Calculated properties

hydrogenated amorphous silicon nitride (SiN:H) with 20% H (modelled as Si44N62H26), one NO molecule, at one cell's lowest site, centred 2.05 Å from the nearest atom of the undisturbed glass, closest contact N to H 2.15 Å by rev-vdW-DF2 on r²SCAN+rVV10 geometries (remark: not checked against measurements; the glass is a bond-switching model; the search can miss sites where the gas takes an electron or reacts) -> solution energy (from the free gas, negative if bound) 0.01 eV